First-principles data

## indium iodate in R-3, No. 148
r2SCAN+rVV10 results
energy per unit area required to peel a layer from the bulk: 37.1 meV/Å²
E_exfol/atom: 117 meV/atom
monolayer IP: 7.24 eV

## Y(SH)2I in P21/m
r2SCAN+rVV10 results
energy per unit area required to peel a layer from the bulk: 22.2 meV/Å²
E_exfol/atom: 59 meV/atom
monolayer IP: 6.24 eV
electron affinity E_EA of the free-standing monolayer: 3.54 eV

## CrPSeS3 in C2/m, No. 12
r2SCAN+rVV10 results
energy per unit area required to peel a layer from the bulk: 16.6 meV/Å²
E_exfol/atom: 57 meV/atom
monolayer IP: 6.27 eV
electron affinity E_EA of the free-standing monolayer: 4.65 eV
out-of-plane distance between a layer's outermost nuclei: 3.68 Å

## RuLa2 in C2/m, No. 12
r2SCAN+rVV10 results
energy per unit area required to peel a layer from the bulk: 62.2 meV/Å²
E_exfol/atom: 278 meV/atom
N(E_F) of the monolayer: 0.62 per eV per atom
monolayer work function: 2.71 eV
out-of-plane distance between a layer's outermost nuclei: 4.03 Å

## ZnSb2F8 in C2/m, No. 12
r2SCAN+rVV10 results
energy per unit area required to peel a layer from the bulk: 23.7 meV/Å²
E_exfol/atom: 69 meV/atom
exfoliation energy E_exf with the layer frozen at its bulk geometry: 29.1 meV/Å²
monolayer IP: 6.80 eV

## TeSe2 in R-3m, No. 166
r2SCAN+rVV10 results
energy per unit area required to peel a layer from the bulk: 20.0 meV/Å²
E_exfol/atom: 89 meV/atom
monolayer IP: 5.73 eV

## In2CdBr2Cl2 in C2/m, No. 12
r2SCAN+rVV10 results
energy per unit area required to peel a layer from the bulk: 14.9 meV/Å²
E_exfol/atom: 66 meV/atom
monolayer IP: 6.12 eV
electron affinity E_EA of the free-standing monolayer: 2.92 eV

## Tl3TeCl7 in Cm, No. 8
r2SCAN+rVV10 results
energy per unit area required to peel a layer from the bulk: 17.9 meV/Å²
E_exfol/atom: 82 meV/atom
exfoliation energy E_exf with the layer frozen at its bulk geometry: 31.7 meV/Å²
interlayer binding energy for an energetically more favourable stacking: 18.1 meV/Å²

## Zr(NH3)F4 in P-1
r2SCAN+rVV10 results
energy per unit area required to peel a layer from the bulk: 32.7 meV/Å²
E_exfol/atom: 41 meV/atom
monolayer IP: 7.76 eV
electron affinity E_EA of the free-standing monolayer: 1.88 eV

## Se2O2F2 in C2, No. 5
r2SCAN+rVV10 results
energy per unit area required to peel a layer from the bulk: 15.8 meV/Å²
E_exfol/atom: 44 meV/atom
monolayer IP: 6.58 eV
electron affinity E_EA of the free-standing monolayer: 4.44 eV

## SnCaI4 in P2/m, No. 10
r2SCAN+rVV10 results
energy per unit area required to peel a layer from the bulk: 11.0 meV/Å²
E_exfol/atom: 64 meV/atom
monolayer IP: 6.08 eV

## Ba2SeI2 in R-3m, No. 166
r2SCAN+rVV10 results
energy per unit area required to peel a layer from the bulk: 9.8 meV/Å²
E_exfol/atom: 40 meV/atom
monolayer IP: 7.07 eV

## nickel dioxide in P-3m1, No. 164
r2SCAN+U+rVV10 results
energy per unit area required to peel a layer from the bulk: 22.2 meV/Å²
E_exfol/atom: 49 meV/atom
monolayer IP: 9.14 eV
electron affinity E_EA of the free-standing monolayer: 6.96 eV

## DyH6P3O6 in C2/m, No. 12
r2SCAN+rVV10 results
remark: 4f levels left out
energy per unit area required to peel a layer from the bulk: 19.6 meV/Å²
E_exfol/atom: 42 meV/atom
monolayer IP: 6.72 eV
electron affinity E_EA of the free-standing monolayer: 0.88 eV

## Ag2HfCl6 in P-31m
r2SCAN+rVV10 results
energy per unit area required to peel a layer from the bulk: 11.5 meV/Å²
E_exfol/atom: 49 meV/atom
interlayer binding energy for an energetically more favourable stacking: 12.3 meV/Å²

## molybdenum trioxide in P2_1/m, No. 11
r2SCAN+rVV10 results
energy per unit area required to peel a layer from the bulk: 25.0 meV/Å²
E_exfol/atom: 45 meV/atom
monolayer IP: 8.86 eV
electron affinity E_EA of the free-standing monolayer: 6.65 eV

## AcI2F in R3m, No. 160
r2SCAN+rVV10 results
energy per unit area required to peel a layer from the bulk: 11.7 meV/Å²
E_exfol/atom: 50 meV/atom
monolayer IP: 6.98 eV
electron affinity E_EA of the free-standing monolayer: 3.11 eV

## VHfSe4 in C2/m, No. 12
r2SCAN+rVV10 results
energy per unit area required to peel a layer from the bulk: 19.0 meV/Å²
E_exfol/atom: 71 meV/atom
interlayer binding energy for an energetically more favourable stacking: 21.5 meV/Å²
N(E_F) of the monolayer: 0.22 per eV per atom
monolayer work function: 5.78 eV

## Nb2NiSe2S4 in C2/m
r2SCAN+rVV10 results
energy per unit area required to peel a layer from the bulk: 20.9 meV/Å²
E_exfol/atom: 69 meV/atom
N(E_F) of the monolayer: 0.22 per eV per atom
monolayer band overlap: 0.39 eV
monolayer work function: 5.57 eV

## GdSbBr6 in C2
r2SCAN+rVV10 results
energy per unit area required to peel a layer from the bulk: 10.6 meV/Å²
E_exfol/atom: 58 meV/atom
monolayer IP: 7.02 eV

## AlGa2BiSe6 in C2/c, No. 15
r2SCAN+rVV10 results
energy per unit area required to peel a layer from the bulk: 13.8 meV/Å²
E_exfol/atom: 62 meV/atom
interlayer binding energy for an energetically more favourable stacking: 14.3 meV/Å²

## VPd2Se3 in P2_1/m, No. 11
r2SCAN+rVV10 results
energy per unit area required to peel a layer from the bulk: 26.5 meV/Å²
E_exfol/atom: 86 meV/atom
N(E_F) of the monolayer: 0.50 per eV per atom
monolayer work function: 5.27 eV
net magnetisation M of the isolated layer: 0.45 μB per formula unit

## zirconium diselenide in P-6m2, No. 187, layer: kind 2 of 3
r2SCAN+rVV10 results
energy per unit area required to peel a layer from the bulk: 16.7 meV/Å²
E_exfol/atom: 67 meV/atom
interlayer binding energy for an energetically more favourable stacking: 17.8 meV/Å²
monolayer IP: 6.66 eV

## Nb2CSeS in P3m1, No. 156
r2SCAN+rVV10 results
energy per unit area required to peel a layer from the bulk: 26.6 meV/Å²
E_exfol/atom: 50 meV/atom
N(E_F) of the monolayer: 0.23 per eV per atom
vacuum level shift ΔE_vac across the layer: 0.61 eV
out-of-plane distance between a layer's outermost nuclei: 5.77 Å